ordered Ba0.2Ca0.8S (C2/m) by r²SCANh → average volume per atom 25.1 Å3/atom
NBT (NaBiTi2O6) (R3) by DFT-PBE → E_f -2.41 eV atom⁻¹
Rb2NaInBr6 (Fm-3m) by r²SCAN+rVV10 → average volume per atom 32.9 Å3/atom
NaBaVS4 (I-4) by DFT-PBE → average volume per atom 27.5 Å3/atom
Ba3AsN (Pnma) by r²SCAN+rVV10 → ρ 5.38 g/cc, energy above the convex hull of competing phases 26 meV atom⁻¹, cohesive energy (E_coh) 3.95 eV atom⁻¹
Ag2FeIO6 (P2_1/c) by DFT-r2SCAN → total magnetic moment per atom 0.00 μ_B/atom
Sr2AgAuP2 (Pmma) by r²SCAN+rVV10 → average volume per atom 22.8 Å3/atom
Mn2Ni3Ge3 (P6_3/mcm) by DFT-r2SCAN → E_f -0.20 eV atom⁻¹
La2PtGe6 (Cm) by DFT-r2SCAN → average volume per atom 22.4 Å3/atom
MgCd2MnTe4 (Pmn21) by r²SCAN+rVV10 → E_f -0.64 eV atom⁻¹
manganese(III) bromide (MnBr3) (R-3c) by DFT-r2SCAN → total magnetic moment per atom 1.00 μ_B/atom
Ba3FeTe5 (P-62m) by r²SCAN+rVV10 → ρ 6.17 g/cc, energy above the convex hull of competing phases 57 meV atom⁻¹, cohesive energy (E_coh) 4.07 eV atom⁻¹, D(E_F) 0.07 per eV per atom